DFT results

Nb5Si (space group Cmmm) | PET-OMAD-S (machine-learned potential) | cell volume per atom: 17 Å3/atom
SnRu3CaGe (space group P-6m2) | HSE06 (remark: doubtful) | cell volume per atom: 19 Å3/atom
Ga2Cr5Ti (space group P-4m2) | MACE-MPA-0 (machine-learned potential) | cell volume per atom: 13 Å3/atom
Na2KCsTe2 (space group P-3m1) | PBEsol | cell volume per atom: 36 Å3/atom
Zn2AuNiSr (space group Cmcm) | MACE-MPA-0 (machine-learned potential) | cell volume per atom: 20 Å3/atom
wurtzite-stannite ZnAg2SiS4, ε_biax = +1% in the (001) plane | r²SCAN | cell volume per atom: 21 Å3/atom
Zn3PI3 (space group Pm), -3.6% uniaxial strain along [100] | LDA | cell volume per atom: 28 Å3/atom
Nb2Te (space group P4/nmm) | SCAN+rVV10 | cell volume per atom: 21 Å3/atom